At the r2SCAN level, an O atom (bonded to 3 Ga; 3.17 Å from the defect) at interstitial H (charge -1; as H on metal; nearest metals Ga at 1.7 Å, Zn at 1.7 Å, Ga at 3.0 Å, Ga at 3.1 Å and Ga at 3.2 Å) in non-crystalline Ga-Zn oxide of metal composition Ga:Zn = 5:1 (remark: not checked against measurements; a learned potential made the glass; usually not the lowest form at this charge; includes a lasting rearrangement of the glass; without the cell's charged background, about 0.2 eV higher per unit of positive charge; with the core hole its sign may differ) shows an O 1s BE shift (initial state only) vs. mean O BE of the defect-free film of 0.02 eV and an initial-state chemical shift of the O 1s XPS binding energy from the same atom's defect-free value of 0.04 eV. According to PBEsol, Ir on Ge's site in diamond-cubic Ge (space group Fd-3m) (neutral, 1 unpaired electron) (remark: from a small supercell, whose images affect the defect strongly; the host's gap nearly or wholly closes in this functional; sensitive to a small gap between the defect's levels) has an Ir–Ge stretching force constant for the nearest Ge atom of 11.0 eV/Å² and an Ir–Ge stretching force constant for the 2nd to 4th nearest Ge atoms of 10.1 eV/Å². At the LC-ωPBE-D3(BJ)/SMD//B3LYP-D4 with no outer waters level, the displacement of 2 H₂O from aqueous [Sn(C₃H₂O₄)(H₂O)₂] by C₃H₂O₄²⁻ to form [Sn(C₃H₂O₄)₂]²⁻ (ligand, in any protonation state: malonate) (remark: the same calculation in ωB97M-V/SMD missed its lab check; the method's mean absolute error on like measurements is 10.4 log units) shows a log10 of the association constant at 25 °C of 11.9. According to DD-r²SCAN, an O vacancy defect complexed with S substituting for O (v(O)–S(O)) in wurtzite ZnO (space group P6₃mc) (M_tot = 1 μ_B at q = +1, M_tot = 0 μ_B at q = 0) (remark: one charge is never the lowest (negative U); such values missed their lab check) has a reorganization energy in charge state +1, from the optimized geometry of charge state 0 of 1.10 eV, a Huang–Rhys factor S for relaxation in charge state +1 from the geometry of charge state 0 of 62, a 1D effective phonon energy ħΩ, charge +1, +1/0 CCD of 15 meV, a reorganization energy in charge state 0, from the optimized geometry of charge state +1 of 1.12 eV, a Huang–Rhys factor S for relaxation in charge state 0 from the geometry of charge state +1 of 49 and a 1D effective phonon energy ħΩ, charge 0, +1/0 CCD of 20 meV. According to r2SCAN, an O atom (bonded to 2 Ga and 2 Zn; 3.12 Å from the defect) (the higher in coupling of 2 such) at an O vacancy holding two H (charge 0; as two H on metals; the missing O was bonded to 2 Ga and 1 Zn; nearest metals Ga at 1.8 Å, Ga at 1.9 Å, Zn at 2.4 Å, Zn at 2.6 Å and Ga at 3.4 Å) in non-crystalline Ga-Zn oxide of metal composition Ga:Zn = 1:1 (remark: such values missed their lab check; a learned potential made the glass; includes a lasting rearrangement of the glass) has a ¹⁷O quadrupole coupling constant (C_Q) of 3.43 MHz and an asymmetry parameter η of the electric field gradient tensor of 0.79. At the PBEsol on r²SCAN+rVV10 geometries level, a shorted capacitor of polar (Pca21) HfO2 (111) between Ru(0001) electrodes (6 cation planes thick, hcp Ru strained to fit the film, abrupt single-domain model, polarization counted from cubic fluorite, with 1 O removed for each outermost cation at its top interface, at the top electrode) (remark: the same calculation in r2SCAN+rVV10 missed its lab check; includes any change in the interface's bonding) shows a ΔΦ_B for electrons (P away from electrode − P toward electrode) of 0.23 eV. According to LC-ωPBE-D3(BJ)/SMD//B3LYP-D4, the aqueous cleavage of the Ta-O bond of TaO(OH)2-OTaO(OH)2 (a cluster model of Ta2O5) by HF2⁻ (2 further explicit waters, etchant at 1 mol/L, a path on which the metal first binds the new group) (remark: this method missed its lab check; in ωB97M-V/SMD it lies below a neighboring minimum, so is no barrier from that side; includes the metal's uptake of water; the metal may hold too few waters; forms with a further bridge, which can be much lower, were left out) has a ΔG_TS1 referenced to the separate reactants (Ta–F bond making and H transfer, T = 25 °C) of -40.1 kJ/mol. At the DD-r²SCAN level, antisite Si on the N sublattice complexed with antisite Si on the N sublattice (Si(N)–Si(N)) in beta-Si₃N₄ (space group P6₃/m) (energetically preferred configuration in each charge state) (remark: the pair may not be bound; not checked against measurements) shows a (0/2+) charge transition level above the VBM of 1.69 eV, a shift per unit pressure of the (+2/0) defect level measured from the valence band edge, E_T − E_V of 0 meV/GPa and a linear pressure coefficient of E_CBM − ε(+2/0) of 14 meV/GPa. At the B3LYP-D4/C-PCM level, the wet chemical oxidation of the Si-Si bond of Si(OH)₃-SiH₂SiH₃ (Si cluster model) with aqueous H₂O₂ (with 3 extra water molecules treated explicitly, 1 mol L⁻¹ etchant, oxidation via a multistep mechanism) (remark: this method missed its lab check) shows a Gibbs free energy increase at 25 °C between the two points that define the ωB97M-V barrier of 85.9 kJ/mol. According to r²SCAN-D4//ωB97X-D3(BJ), the reactant complex of the gas-phase protolysis NbH3Cp2 + HI → NbH3CpI + CpH (in the singlet electronic state) (remark: not checked against measurements) has a relative enthalpy at 298 K (vs. separated reactants) of -31.0 kJ/mol. At the RPBE on r²SCAN geometries level, Y diffusion via vacancies in MoN (space group Pnma) (replacing molybdenum, paired with a molybdenum vacancy, with b < c < a) (remark: the same calculation in r2SCAN missed its lab check; the perfect host can distort, which makes this less sure; a structure wasn't relaxed in its final electronic state) shows a diffusion activation energy at constant vacancy concentration of 2.40 eV. At the r2SCAN level, a regular Ge-Ge bond with added NH near the interface of GeO2 on Ge(001) (1.1 Å on the germanium side of interface no. 1) (remark: one site in one model; this method missed its lab check) shows a N–H separation at charge state 0 of 1.023 Å, a N-H stretch harmonic vibrational frequency in the 0 charge state of 3396 cm⁻¹, an anharmonic N-H stretch vibration wavenumber, q = 0 of 3243 cm⁻¹, a harmonic N-D bond-stretching wavenumber, charge state q = 0 of 2482 cm⁻¹ and a ν_anh(N-D), charge 0 of 2399 cm⁻¹. According to ωB97X-D3(BJ), the gas-phase reaction Hf(CH3O)3Cp + SiF(OH)(OSiH3)2 → Hf(OSiF(OSiH3)2)(CH3O)2Cp + CH3OH (second reactant: a molecular model of a silanol beside a fluoride; surface modeled: silica) has a ΔS_rxn at 298 K and 1 bar of -55.4 J/(mol K). At the harmonic transition-state theory on optB88-vdW//rev-vdW-DF2 level, the elementary step Ta(CH₃)₂(NH₂)Cl₂(ad) → Ta(CH₃)₂Cl₂(ad) + NH₂(ad) on ε-TaN(101̄1) terminated by N atoms (remark: the same calculation in rev-vdW-DF2 missed its lab check on barriers) shows a log10 of the backward rate constant in site⁻¹ s⁻¹ at 300 °C and unit coverages of 4.3. At the PBE0-D3(BJ)//ωB97X-D3(BJ) level, the gas-phase oxidative-addition pathway from RhCl(PF₃) + HBr to RhHBrCl(PF₃) (remark: the same calculation in ωB97M-V missed its lab check on transition metals' reaction enthalpies) shows a Δ_rH(298 K) of -142.0 kJ/mol. According to r²SCAN with semicore states, an O atom (bonded to 1 In and 2 Ga at 1.83 to 2.16 Å) (the higher in coupling of 2 such) in non-crystalline In-Ga oxide of metal composition In:Ga = 1:2 (undefected host, quenched structure no. 6) (remark: such values missed their lab check; a learned potential made the glass) has a ¹⁷O quadrupole coupling constant (C_Q) of 5.52 MHz. At the LAK on r²SCAN geometries level, the nearest metal to an H on metal at interstitial H (charge -1) in amorphous multicomponent oxide with In, Ga and Zn cations in a mole ratio of 1:1:2 (remark: such values missed their lab check; a learned potential made the glass; some sites include a lasting rearrangement of the glass; most sites probably have a lower form) shows a magnitude of the ⁶⁷Zn quadrupole coupling constant C_Q, averaged over 22 sites where the metal is Zn of 21.3 MHz, a minimum absolute nuclear quadrupole coupling constant C_Q of zinc-67 among 22 sites where that atom is zinc of 6.0 MHz, an upper end of the range of ⁶⁷Zn C_Q magnitudes across 22 sites occupied by zinc of 44.8 MHz, a spread (1 s.d.) in the absolute value of the nuclear quadrupole coupling constant C_Q of ⁶⁷Zn among 22 sites where the atom is zinc of 9.5 MHz, a ⁶⁷Zn NQCC magnitude abs(C_Q), averaged over the 16 sites where it is bonded to 3 O and 1 H of 22.4 MHz and a ⁶⁷Zn NQCC magnitude abs(C_Q), averaged over the 5 sites where it is bonded to 4 O and 1 H of 19.4 MHz. According to PBEsol, polar o-ZrO₂ with 6.25% of the cations replaced by Tm and 1.56% of the O sites left vacant as compensation (fully relaxed, one Zr₃₀Tm₂O₆₃ SQS, uniform shift-across (SA) switching path through Pbcm, O passing through the cation planes) (remark: the same calculation in r2SCAN+rVV10 missed its lab check; real films switch at far lower fields) has a homogeneous-switching coercive field from the path's steepest slope, forward of 15.8 MV/cm and a theoretical intrinsic coercivity from the steepest slope of the polarization-reversal path, backward of 14.7 MV/cm. At the PBEsol level, 1L-TiOCl₂ in the NbOI₂-type phase (undistorted form, lattice and atoms fully relaxed) (remark: not checked against measurements) shows a ΔE relative to the polar phase of 103.69 meV per 8-atom cell. According to B3LYP-D4/C-PCM with no outer waters, aqueous [Pt(C5H7O2)(OH)(H2O)] (square planar, singlet, ligand bound by 2 carbonyl O; ligand, in any protonation state: acetylacetonate) (remark: a structure keeps a stray imaginary mode) has a largest harmonic wavenumber of 3784 cm⁻¹. According to PBEsol, the band of the symmetric C-H stretch of CH3 bonded to N (2 modes per cell) at the reacting site after the step SiMe3(NMe2) → SiMe3* + NMe2* on bare α-quartz SiO2(0001), closed by siloxane bridges (1.4 nm² cell) (remark: not checked against measurements; the product may have lower forms; rough, from few k-points) has an in-plane infrared intensity I_x + I_y per cell of 63 km/mol. At the PBEsol level, Co substituting for Si at the (101) twin boundary in C54 TiSi2 (2.49 solute atoms per nm², with a the shortest axis and c the longest) (remark: the functionals differ on the solute's moment) shows a magnetic moment of the Co solute of 0.72 μB. At the r²SCAN ΔSCF on r²SCAN+rVV10 geometries level, a C atom (in CH3; bonded to 3 H, and to Si of the surface) of reacted ZnMe2 (split into CH3Zn (on Ge) and CH3 (on Si)) on dimerized (100) surface of Si₀.₅Ge₀.₅ with (2×1) periodicity and one hydrogen atom adsorbed on each dimer atom (adsorbate coverage of 0.82 per nm²) (remark: not checked against measurements; one random arrangement of the alloy; other products may be lower) shows a core-level C 1s binding-energy shift (relative to C bonded to 3 H and Zn in gaseous ZnMe2) of -0.59 eV, an initial-state part of the C 1s shift (relative to C bonded to 3 H and Zn in gaseous ZnMe2) of 1.28 eV and a final-state (screening) part of the C 1s shift (relative to C bonded to 3 H and Zn in gaseous ZnMe2) of -1.87 eV. According to HSE06, Sr substituting for Hf complexed with Nb substituting for Hf (Sr(Hf)–Nb(Hf)) in monoclinic HfO₂ (space group P2₁/c) (charge 0, spin 1/2, about C1 symmetry, nucleus: Hf with 7 O at 2.03 to 2.28 Å, 3.89 Å from the atom with the most spin) (remark: this charge is never the stable one; the isotropic part lacks core polarization) has a ¹⁷⁷Hf A-tensor eigenvalue of smallest magnitude of 3.07 MHz, an intermediate-magnitude principal value of the ¹⁷⁷Hf hyperfine tensor of 3.16 MHz and a principal component of A(¹⁷⁷Hf) with the largest absolute value of 12.3 MHz. At the r2SCAN level, the Cr interstitial complexed with a substitutional Au atom (Crᵢ–Au(Si)) in Si-I (M_tot = 3 μ_B at q = 0, M_tot = 4 μ_B at q = -1) (remark: one charge would lose its carrier to a band; such energies were too low in their lab check) shows a vertical photoluminescence energy for hole capture at charge -1 of 0.75 eV. According to HISS, an O vacancy with added 2 H near the interface of HfSiO4 on Si(001) (0.4 Å into the amorphous HfSiO4 from interface 1, the upper (001) face of Si against HfSiO4) (remark: one site in one model; a lower structure may be missing; its depth differs with its charge; not checked against measurements) has a total energy gain from adding 2 free H atoms, charge state +2 throughout of 5.68 eV and an energy to remove 2 H atoms to the free-atom limit, Fermi level at the top of the Si valence band of 5.68 eV. According to r²SCAN+rVV10//rev-vdW-DF2, the reaction Mo(CH2CHCH2)Cp(CO)2* + O* → Mo(CH2CHCH2)Cp(CO)* + CO2* on Mo(321) precovered with 10.8 O per nm² (cell cross-section 1.67 nm^2) (remark: the same calculation in rev-vdW-DF2 missed its lab check on clean surfaces' barriers; the barrier may be far too high, as the path may not begin at the reactant's lowest pose; the layer rearranges into a higher form than its reference, and a lower one may exist; the clean surface was searched harder than the layer; only an estimate, as no saddle converged; it binds differently on the clean surface; the clean surface's cell may differ in width) has a change in apparent activation energy relative to the clean surface, both measured from the gas phase of 6.05 eV. At the B3LYP-D4/C-PCM level, the first intermediate in the cleavage of the Ta–O bond of the Ta₂O₅ cluster model TaO(OH)₂-OTaO(OH)₂ by HF₂⁻ in water (1 further explicit water, etchant at 1 mol/L, a path on which the metal first binds the new group; at this point: with the bond whole and a new group other than water on the metal) shows an internuclear distance of the scissile Ta–O bond to the leaving group of 1.900 Å, a length of the new Ta-F bond of 1.975 Å and an angle subtended at the central atom by the added group and the leaving group of 177 deg. At the PBEsol on r²SCAN geometries level, Be diffusion via vacancies in TiAlN₂ (space group I4₁/amd) (atomically ordered alloy, impurity substituting for nitrogen and paired with a vacant nitrogen site) (remark: not checked against measurements) shows an impurity–vacancy binding energy (positive if attractive) of 0.49 eV. At the r2SCAN level, a Zn atom (bonded to 4 O; 3.10 Å from the defect) at interstitial H (charge -1; as H on metal; nearest metals Zn at 1.6 Å, In at 1.9 Å, Zn at 2.7 Å, Zn at 3.0 Å and Zn at 3.1 Å) in non-crystalline In-Zn oxide of metal composition In:Zn = 1:3 (remark: not checked against measurements; a learned potential made the glass; usually not the lowest form at this charge; without the cell's charged background, about 0.2 eV higher per unit of positive charge; with the core hole its sign may differ) shows a Zn 1s BE shift (initial state only) vs. mean Zn BE of the defect-free film of -0.13 eV and an initial-state chemical shift of the Zn 1s XPS binding energy from the same atom's defect-free value of -0.14 eV. At the r2SCAN level, a Ga interstitial complexed with P substituting for N (Gaᵢ–P(N)) in hexagonal GaN (charge +1, C1 symmetry, local vibrational mode: the 2nd highest of 4 found about its light atoms, in a phonon gap) (remark: its lab check passed, but had no case like this) shows a harmonic vibrational frequency of 422 cm⁻¹. According to HSE06, Ti on Hf's site next to interstitial H in HfSiO4 (space group I41/amd) (in its lowest form at each charge) (remark: the pair may not be bound; the supercell may bias an open shell's anisotropy; not checked against measurements) has a lowest principal value of the force dipole tensor at defect charge q = -2, Fermi level at the top of the valence band (positive when it dilates the crystal) of -2.6 eV, a P_2 (principal elastic dipole components ordered P_1 ≤ P_2 ≤ P_3, positive = expansive), q = -2, E_F = E_VBM of 4.3 eV and a highest elastic dipole principal value for the defect with charge -2, Fermi level at the top of the valence band (expansion positive) of 13.8 eV.